Mo3B2 (P4/mbm): calculated and measured properties

### Lattice constant a
| source | value | notes |
|---|---|---|
| r2SCAN | 6.012 Å | calculated |
| PBEsol | 5.986 Å | calculated |
| PBE | 6.02 Å | calculated |
| measured | 6 Å | tetragonal |
| measured | 6.002 Å | D5a, tetragonal |

### Lattice constant c
| source | value | notes |
|---|---|---|
| PBE | 3.159 Å | calculated |
| r2SCAN | 3.147 Å | calculated |
| PBEsol | 3.123 Å | calculated |
| measured | 3.1 Å | tetragonal |

### Density
| source | value | notes |
|---|---|---|
| r2SCAN | 9.05 g/cm³ | calculated |
| PBE | 8.949 g/cm³ | calculated |
| measured | 9 g/cm³ | tetragonal |